## MoS₂, Mo PKA, 2H, 6-fold S-coordinated, 150 atoms at 0 K, r2SCAN+rVV10 cell, knock-on direction ~3° off [101̄0], 65° off a bond direction, 1.4 Å miss distance to the Mo atom 2.8 Å downstream
r²SCAN molecular dynamics results
remark: not checked against measurements; from the kinematics of one head-on collision with a free atom
threshold Xe ion energy for any lasting displacement damage: 50.3 eV
minimum electron kinetic energy to reach the recoil threshold for any residual lattice damage: 1060 keV